Mg2Pd5Au5 intermetallic [C2/m, No. 12], neutral gold vacancy (next to 3 Au, 2 Mg and 7 Pd), 36-atom host supercell by r²SCAN → average displacement of first-nearest-neighbor atoms away from the defect site -0.043 angstrom, largest atomic shift in the host crystal 0.126 angstrom
Mn4SnO8 (manganese tin oxide) [C2/m, No. 12], neutral oxygen vacancy (site 2 of 3), 26-atom host supercell by r²SCAN (remark: not the ground state; doubtful: the cell, or its vacuum, may be too small for this result) → average displacement of first-nearest-neighbor atoms away from the defect site -0.034 angstrom, largest atomic shift in the host crystal 0.963 angstrom